| formula | symmetry | system | functional | remark | result | observed |
|---|---|---|---|---|---|---|
| W | Im-3m | - | PBEsol | - | average DOS within approximately ±0.2 eV of the Fermi level 0.450 states/eV per atom; mean Fermi velocity ⟨vF⟩ 8.220 10⁵ m/s; polycrystalline shear modulus in the Voigt-Reuss-Hill approximation 157.2 GPa; E_VRH 406.6 GPa; elastic stiffness constant C11 547.5 GPa; elastic stiffness constant C12 216.8 GPa | shear modulus = 161 GPa (polycrystal, 293 K), Young's modulus = 390 GPa, C11 = 501 GPa (cubic, single crystal, 293 K), C12 = 206 GPa (single crystal) |
| TaNb3VN5 | Cm | - | r2SCAN | - | average DOS within approximately ±0.2 eV of the Fermi level 0.093 states/eV per atom | - |
| φ-AgIn2 | I4/mcm | - | PBE | doubtful: the k-mesh, or the interpolation on it, may be too coarse | average DOS within approximately ±0.2 eV of the Fermi level 0.416 states/eV per atom | - |
| cubic In₂Pt | Fm-3m | - | LDA | - | average DOS within approximately ±0.2 eV of the Fermi level 0.404 states/eV per atom; mean Fermi velocity ⟨vF⟩ 10.78 10⁵ m/s | - |
| hexagonal Al₅CuRu₄ | P-6m2 | fixed Ag₄CuAl₅ cell | PBEsol | - | average DOS within approximately ±0.2 eV of the Fermi level 0.686 states/eV per atom | - |
| trigonal PbGe₇ | P3m1 | - | PBE | - | average DOS within approximately ±0.2 eV of the Fermi level 0.143 states/eV per atom | - |
| orthorhombic PtFe₅Mn₂ | Amm2 | - | PBE | - | average DOS within approximately ±0.2 eV of the Fermi level 1.239 states/eV per atom; degree of spin polarisation around EF 12.52 %; maximum local spin moment 2.374 μ_B | - |
| tetragonal SnTaBa₂O₆ | P4/mmm | - | revTPSS | - | average DOS within approximately ±0.2 eV of the Fermi level 0.091 states/eV per atom | - |
| Ni3In2PBr | R3m | +2% biaxial strain in the (0001) plane, other dimensions held | WC | - | average DOS within approximately ±0.2 eV of the Fermi level 0.465 states/eV per atom | - |
| MoCrC2Te2 | P2/m | - | LDA | - | average DOS within approximately ±0.2 eV of the Fermi level 0.459 states/eV per atom | - |
| trigonal Ni₂CoSi₆ | P-3m1 | - | PBEsol | - | average DOS within approximately ±0.2 eV of the Fermi level 0.172 states/eV per atom | - |
| trigonal SnVSe₄ | P-3m1 | (0001) plane strained biaxially by +1.5% | PBE+D3(BJ) | - | average DOS within approximately ±0.2 eV of the Fermi level 0.502 states/eV per atom; degree of spin polarisation around EF 73.00 %; maximum local spin moment 1.348 μ_B; total energy per atom referenced to zero strain 3.498 meV per atom; average in-plane stress (tensile positive) 1.565 GPa | - |
| InBSb2 | P-4m2 | - | PBE | - | average DOS within approximately ±0.2 eV of the Fermi level 0.142 states/eV per atom | - |
| VTaPtS₆ | - | 2D form | PBEsol | - | average DOS within approximately ±0.2 eV of the Fermi level 0.535 states/eV per atom; degree of spin polarisation around EF 97.76 %; maximum local spin moment 1.473 μ_B | - |
| monoclinic GeSi₃C₆ | Cm | - | GFN1-xTB (tight binding) | doubtful: it relaxed to a cell whose proportions differ from the given one's by over 8% | average DOS within approximately ±0.2 eV of the Fermi level 0.374 states/eV per atom; polycrystalline shear modulus in the Voigt-Reuss-Hill approximation 90.03 GPa; E_VRH 229.6 GPa | - |
| tetragonal NbTi₂HfN₄ | P4mm | (100) plane strained biaxially by +1.5% | PW91 | - | average DOS within approximately ±0.2 eV of the Fermi level 0.411 states/eV per atom | - |